crystal & symmetry & system & theory & remark & result \\
\hline
Lu2 Sn1 Te4 & Fd$\bar{3}$m, #227 & - & r2SCAN, of the electrons alone, at long wavelengths & - & double refraction 0.000; RI 3.409 \\
KIO$_{3}$ (potassium iodate) & P1, #1 & - & r²SCAN & - & maximum thickness-extensional electromechanical coupling k_t² 22.1 %; maximum longitudinal piezoelectric coefficient d$_{33}$ 22.9 pC/N; highest longitudinal piezoelectric stress constant 0.93 C m⁻²; maximum effective transverse piezoelectric coefficient e$_{31}$,f 0.33 C m⁻²; maximum longitudinal piezoelectric voltage coefficient 249.6 mV m/N; highest thin-film figure of merit for energy harvesting (e31,f²/ε) 1.2 GPa \\
Al1 In3 Li2 & Pmma, #51 & - & r²SCAN & - & ρ$_{calc}$ 5.11 g cm⁻³; decomposition energy ΔE$_{d}$ (compound minus competing phases) 80 meV per atom; cohesive energy per atom 2.51 eV atom⁻¹; DOS at the Fermi level 0.28 per eV per atom \\
Re8RuAl2Si3 & P4/mmm & - & time-dependent r2SCAN & - & main peak position of the TDDFT energy-loss function 26.1 eV \\
HoPd2Si2 & I4/mmm & - & r²SCAN & 4f moments left out & net magnetic moment μ 0.00 μB per atom \\
TlSe-type thallium indium disulfide & - & - & r2SCAN+rVV10 & - & m$_{h}$* along the heaviest direction 1.85 mₑ; energy separation to the next band at the valence band maximum 1.17 eV; minimum CB to CB+1 separation ΔE$_{min}$ around the CBM 1.72 eV; minimum energy spacing between the highest and second-highest valence bands near the band edge 1.08 eV; heavier-carrier mean m* 0.57 mₑ; contrast between the preferred directions of electrons and holes 8.8 \\
Al1 As1 Si1 & Pnma, #62 & - & HSE06+D3 & - & calculated electronic band gap 1.36 eV \\
MoNi2B & Pnma & - & r²SCAN & - & ρ$_{calc}$ 9.06 g cm⁻³; decomposition energy ΔE$_{d}$ (compound minus competing phases) 90 meV per atom; cohesive energy per atom 5.51 eV atom⁻¹; DOS at the Fermi level 0.88 per eV per atom \\
Cl5 Lu2 N1 O2 & P1, #1 & - & rev-vdW-DF2 & - & E$_{f}$ -1.92 eV atom⁻¹ \\
F1 O3 Ti2 & P4/mmm, #123 & wavelength: 633, thickness: 10 & GGA-PBEsol & - & b* value -2; chroma C* 38; fraction of incident solar radiation absorbed by a flat surface 54 %; visible light transmittance of a film 10 nm thick 89 %; width of the energy window where the principal components of Re ε differ in sign 1.19 eV; reflectance contrast between polarisations at 633 nm 29 points \\
Cd1 N1 Y3 & Pm$\bar{3}$m, #221 & - & r2SCAN+rVV10 & - & E$_{f}$ -1.03 eV atom⁻¹ \\
Ba2 Hf1 O6 Zr1 & Fm$\bar{3}$m, #225 & - & r²SCAN & - & calculated smallest valence-to-conduction band separation at the same k-point 3.94 eV \\